Within DFT-PBEsol, ordered Si0.5Ge0.5 [I-4m2, No. 119] is found to have a lattice constant a of 3.926 Å, a lattice constant c of 16.59 Å, a density of 3.925 g/cm³, a mean distance to the nearest neighbour of 2.391 Å and a shortest distance from Si to another atom of 2.371 Å.